Simulation summary

Calculations on the loss of Br⁻ from GeBrI₃ on gas-phase electron attachment to leave neutral GeI₃ with r²SCAN-D4//ωB97X-D3(BJ) (remark: not checked against measurements) yield a thermochemical threshold energy at 0 K of -0.48 eV.
Calculations on an O atom (bonded to 1 In, 1 Ga and 2 Zn; 3.95 Å from the defect) at interstitial H (charge +1; as a hydroxyl; nearest metals Zn at 2.6 Å, In at 2.6 Å, In at 2.6 Å, Zn at 3.0 Å and Ga at 3.0 Å) in a-InGaZnO (In:Ga:Zn = 2:1:1) with LAK on r²SCAN geometries (remark: such values missed their lab check; a learned potential made the glass) yield a quadrupole coupling C_Q of ¹⁷O of -1.76 MHz.
With harmonic transition-state theory on rev-vdW-DF2, we obtain for the reaction (EtCp)* → cyclo[C(CHCH3)CHCHCHCH]* + H* on Si-terminated IrSi(011) (axes b < a < c) (remark: this method missed its lab check on barriers) a log10 of the forward rate constant in s⁻¹ (200 °C) of 10.1, a log10 of the forward rate constant in s⁻¹ (300 °C) of 10.6, a log10 of the forward rate constant in s⁻¹ (400 °C) of 10.9 and a log10 of the backward rate constant in s⁻¹ (300 °C, per site at unit coverages) of 9.0.
Calculations on initially bare Si0.5Ge0.5(100), with buckled dimers (p(2×2)), after adsorbing 9.8 F per nm² (1.23 nm² cell) with r²SCAN+rVV10 (remark: a rebuilt layer, which a real surface needn't reach; one random arrangement of the alloy) yield a mean Bader charge before the modification (surface Si bonded to 1 F of the added atoms) of 0.06 e, a mean Bader charge after the modification (surface Si bonded to 1 F of the added atoms) of 0.97 e, a mean length of the intact back bonds to Ge, Si before the modification (surface Si bonded to 1 F of the added atoms) of 2.370 Å and a mean length of the intact back bonds to Ge, Si after the modification (surface Si bonded to 1 F of the added atoms) of 2.402 Å.
With scalar-relativistic r²SCAN, we obtain for an isolated pair of neutral Tl and Pb atoms (lowest electronic state found, spin-unrestricted) a net number of unpaired spins (0.45 Å apart) of 1, a net number of unpaired spins (0.5 Å apart) of 1, a net number of unpaired spins (0.6 Å apart) of 3, a net number of unpaired spins (0.7 Å apart) of 1, a net number of unpaired spins (0.8 Å apart) of 1 and a net number of unpaired spins (0.9 Å apart) of 1.
Calculations on Ru(acac)2(CO) adsorbed on Ru(10-15) (acac: acetylacetonate) with RPBE//rev-vdW-DF2 (remark: the same calculation in rev-vdW-DF2 missed its lab check) yield a formation energy (against Ru(s), CH4(g), H2O(g) and H2(g)) of 13.14 eV.
With RPBE//rev-vdW-DF2, we obtain for the reaction Al(CH3CH(CH2)CH3)3(g) + Co(acac)2(g) → CoAl(s) + 3 CH3C(CH2)CH3(g) + 2 CH3CCH(g) + 4 CO(g) + 9/2 H2(g) (acac: acetylacetonate) (remark: this method missed its lab check, putting depositions too far uphill) an electronic reaction energy of 8.01 eV, a reaction free energy with each gas at 1 bar (200 °C) of -1.69 eV, a reaction free energy with each gas at 1 bar (300 °C) of -3.40 eV and a reaction free energy with each gas at 1 bar (400 °C) of -5.11 eV.
Calculations on a Zn atom (bonded to 4 O; 3.39 Å from the defect) at an O vacancy holding one H (charge -1; as H on metal; the missing O was bonded to 2 In and 2 Zn; nearest metals Zn at 1.9 Å, Zn at 2.0 Å, In at 2.2 Å, In at 2.4 Å and Zn at 3.3 Å) in amorphous indium-zinc oxide (1:2 In:Zn) with r2SCAN (remark: such values missed their lab check; a learned potential made the glass; it may ionize in a larger cell; metals trap two of the electrons, and in HSE06 such forms are almost never as stable as charge +1) yield a quadrupole coupling C_Q of ⁶⁷Zn of 30.6 MHz and a field-gradient asymmetry η of 0.36.
With vdW-DF2, we obtain for HexSH adsorbed on bare β-Mo2N(001) (coverage 0.69 per nm², reacted: split into C6H13S (on Mo) and H (on Mo), 1 S-H bond opened) (remark: the same calculation in r2SCAN+rVV10 missed its lab check; the surface is metastable, as it has a lower form; other products may be lower) a reactive adsorption energy from the gas (negative if exothermic) of -2.21 eV.
With transition-state theory on optB88-vdW//r²SCAN+rVV10, we obtain for the reaction SiMe3(OMe) → SiMe3* + OMe* (SiMe3(OMe) = methoxytrimethylsilane) on clean (111) facet of Cu (10 Pa gas pressure, 0.88 nm² cell) (remark: r2SCAN+rVV10 missed its lab check on sticking probabilities; the product can fall back, so it assumes a further step that takes 1 s; with estimated vibrations) a log10 of the net rate per site in s⁻¹, ignoring competing reactions (150 °C) of -15.8, a log10 of the net rate per site in s⁻¹, ignoring competing reactions (250 °C) of -15.5, a log10 of the net rate per site in s⁻¹, ignoring competing reactions (350 °C) of -15.3 and a log10 of the net rate per site in s⁻¹, ignoring competing reactions (450 °C) of -15.2.
Calculations on the aqueous equilibrium [Al(H2O)6]³⁺ + C2H4O7P2⁴⁻ ⇌ [Al(C2H4O7P2)(H2O)4]⁻ + 2 H2O (ligand, in any protonation state: 1-hydroxyethane-1,1-diphosphonate) with r²SCAN-D4/SMD//B3LYP-D4 with 12 explicit outer waters (remark: the same calculation in ωB97M-V/SMD missed its lab check; the method's mean absolute error on like measurements is 1.9 log units) yield a log10 of the binding constant at 25 °C of 21.5.
With r2SCAN, we obtain for an In atom (neighbours O at 2.07, 2.08, 2.14, 2.27 and 2.29 Å; nearest metal Ga at 3.00 Å; 5.42 Å from the defect) at an O vacancy (charge +1; the missing O was bonded to 2 In, 1 Ga and 1 Zn; nearest metals Ga at 1.8 Å, Zn at 1.9 Å, In at 2.7 Å, In at 2.8 Å and Zn at 3.3 Å) in a-InGaZnO (In:Ga:Zn = 2:1:2) (remark: a learned potential made the glass; this form is never the stable one in HSE06) a net s spin on the atom (in its PAW sphere) of 0.001 electrons, a net p spin on the atom (in its PAW sphere) of 0.000 electrons and a net d spin on the atom (in its PAW sphere) of 0.000 electrons.